Task: estimate the HSE06 result for Rb₂TiCl₄Br₂ (space group I4/mmm, tetragonal).
Answer: cell volume per atom 31.0 Å^3/atom

Q: What does PBEsol give for BeGeSb₂ (space group I4̄2d, tetragonal)?
A: The cell volume per atom is 24.9 Å^3/atom.

Task: estimate the BLYP result for RuSnPb (space group Ima2, orthorhombic).
Answer: cell volume per atom 23.3 Å^3/atom

Task: estimate the PBEsol result for MnFe₅Al₆ (space group Cmmm, orthorhombic).
Answer: cell volume per atom 11.7 Å^3/atom